DFT results

G0W0 from r2SCAN (with r2SCAN's spin-orbit coupling added) predicts that ZnN6 (space group C2) has a calculated least direct gap by G0W0 with spin-orbit coupling of 7.10 eV and a calculated excess of the least direct gap over the band gap by G0W0 with spin-orbit coupling of 0.02 eV.
G0W0 from r2SCAN (with r2SCAN's spin-orbit coupling added) gives In3GaN4 (space group Cm) a calculated least direct gap by G0W0 with spin-orbit coupling of 0.83 eV and a calculated excess of the least direct gap over the band gap by G0W0 with spin-orbit coupling of 0.00 eV.
G0W0 from r2SCAN (with r2SCAN's spin-orbit coupling added) gives GeSe2 (space group I-42d) a calculated least direct gap by G0W0 with spin-orbit coupling of 3.06 eV and a calculated excess of the least direct gap over the band gap by G0W0 with spin-orbit coupling of 0.05 eV.
G0W0 from r2SCAN (with r2SCAN's spin-orbit coupling added) predicts that Mg2Ge3O8 (space group C2/m) has a calculated least direct gap by G0W0 with spin-orbit coupling of 6.62 eV and a calculated excess of the least direct gap over the band gap by G0W0 with spin-orbit coupling of 0.29 eV.